Simulation summary

At the r2SCAN+rVV10 level, an isolated slab with 8 metal-atom layers built from bulk ferroelectric Pca21 HfO₂ in the (011) orientation (polar axis [001], H₂O-covered surfaces (4 H₂O/37 Å² each)) (remark: not checked against measurements) shows a distance between cation planes 7 and 8, counting from the positively polarised side of 1.785 angstrom.
At the r2SCAN+rVV10 level, a free-standing (101) film of 8 cation layers cut from polar orthorhombic (Pca21) ZrO2 (polar axis c, with 3 H2O taken up on each face and 1 × (H⁺ taken off on the positive face and H⁺ added on the negative face) per 37 Å² cell) (remark: not checked against measurements) shows a distance between cation planes 7 and 8, counting from the positively polarised side of 1.800 angstrom.
According to r2SCAN+rVV10, an isolated slab with 8 metal-atom layers built from bulk ferroelectric Pca21 Hf₀.₅Zr₀.₅O₂ in the (011) orientation (polar axis c, Hf and Zr in alternate planes, with 1 × (O replaced by N on the positive face and O replaced by F on the negative face) per 37 Å² cell) (remark: not checked against measurements) has a distance between cation planes 7 and 8, counting from the positively polarised side of 1.607 angstrom.